Formula; System; Method; Remark; Shift in the O K-edge absorption threshold with respect to the same atom without the defect [eV]; O K-edge XANES centroid shift (same atom, with defect minus without) [eV]
InGaZnO4 in the amorphous phase; "O atom (of a hydroxyl; neighbours Zn at 1.99 Å (which has 4 O), Zn at 2.04 Å (6 O), In at 2.15 Å (6 O); H at 1.007 Å; 1.01 Å from the defect) at interstitial H (charge +1; as a hydroxyl; nearest metals Zn at 2.3 Å, Zn at 2.3 Å, Zn at 2.6 Å, Zn at 2.6 Å and In at 2.8 Å)"; LAK with a full core hole on r2SCAN geometries; "such values missed their lab check; a learned potential made the glass"; 1.98; 1.49